Simulation summary

crystal  symmetry  method  remark  result
Mg₂CoZn₂Ag  C2/m  r²SCAN  without LO-TO splitting  ω_max(Γ) 300 1/cm
SrAl₂C₂  P-3m1  DFT-LDA  -  elastic stiffness c13 53.55 GPa; elastic stiffness c33 271.2 GPa; elastic stiffness c44 105.7 GPa; Poisson's ratio from the Hill-averaged bulk and shear moduli 0.169; longitudinal wave velocity of the polycrystalline aggregate 8.271 km/s; transverse acoustic velocity v_T in polycrystalline form 5.219 km/s